First-principles data

compound	space group	case	theory	remark	result
Rb₂AuCuSe₂	No. 12	-	HSE06 hybrid DFT	-	lowest ω_opt(Γ) (< 0 if imaginary) 24.19 cm-1
TiSiO4	F-43m	-	DFT (PBEsol)	-	lowest ω_opt(Γ) (< 0 if imaginary) 25.13 cm-1; average electronic part of the relative permittivity 2.597; static refractive index n(0) averaged over directions 1.612; n_e − n_o 0.000
Ge4AsP3	I4mm	at 9 GPa	HSE06 hybrid DFT	-	lowest ω_opt(Γ) (< 0 if imaginary) 78.50 cm-1
Ti₄TaV₃Mn₂	No. 38	+2% uniaxial deformation along [100]	r2SCAN meta-GGA	-	lowest ω_opt(Γ) (< 0 if imaginary) 80.50 cm-1
CoNi₃S₄	No. 215	-	r2SCAN meta-GGA	-	lowest ω_opt(Γ) (< 0 if imaginary) 116.0 cm-1
LiSrBi	No. 129	-	SOGGA	-	lowest ω_opt(Γ) (< 0 if imaginary) 54.84 cm-1
RbIn2ClBr2	I4/mmm	on the lattice of KIn2ClBr2	HSE06 hybrid DFT	-	lowest ω_opt(Γ) (< 0 if imaginary) 17.31 cm-1
RbGeAs	No. 156	-	PBEsol+D3	-	lowest ω_opt(Γ) (< 0 if imaginary) 74.45 cm-1
Be₂SnGeAs₄	No. 82	-	r2SCAN meta-GGA	-	lowest ω_opt(Γ) (< 0 if imaginary) 92.61 cm-1
H-phase Ti₂AlN	-	+1% isotropic strain within the (0001) plane	DFT (PBEsol)	-	lowest ω_opt(Γ) (< 0 if imaginary) 105.8 cm-1
B2 TiRu	Pm-3m	+2.25% shear strain between [001] and [110]	HSE06 hybrid DFT	-	lowest ω_opt(Γ) (< 0 if imaginary) 225.4 cm-1
ZnPb3O4	Pmm2	on the lattice of ZnSn3O4	r²SCAN+rVV10	-	lowest ω_opt(Γ) (< 0 if imaginary) 58.17 cm-1
LiCuGa₂Se₂S₂	No. 5	+1.2% isotropic strain within the (010) plane	PET-OMat-S+D3(BJ) (machine-learned potential)	-	lowest ω_opt(Γ) (< 0 if imaginary) 69.01 cm-1
RhAg₄	No. 87	+1.2% uniaxial deformation along [001]	r2SCAN meta-GGA	-	lowest ω_opt(Γ) (< 0 if imaginary) 106.2 cm-1
Pd2AgZn	Fm-3m	at 16 GPa	DFT (PBEsol)	-	lowest ω_opt(Γ) (< 0 if imaginary) 179.8 cm-1
Mn₂FeIn	No. 216	-	HSE06 hybrid DFT	not the ground state; doubtful	lowest ω_opt(Γ) (< 0 if imaginary) 129.0 cm-1